First-principles data

When the As_Si–As_Si complex in diamond cubic silicon (M_tot = 0 μ_B at q = +2, M_tot = 1 μ_B at q = +1) is calculated with DD-r2SCAN (remark: the pair isn't bound at some charges; such values missed their lab check), the Franck–Condon relaxation energy in charge state +2 after a vertical transition from charge state +1 is 0.23 eV, the Huang–Rhys factor in charge state +2, starting from the geometry of charge state +1 is 9.2, the effective vibrational energy ħΩ of the charge +2 state along the +2/+1 configuration coordinate is 25 meV, the Franck–Condon relaxation energy in charge state +1 after a vertical transition from charge state +2 is 0.18 eV, the Huang–Rhys factor in charge state +1, starting from the geometry of charge state +2 is 8.9 and the effective vibrational energy ħΩ of the charge +1 state along the +2/+1 configuration coordinate is 21 meV.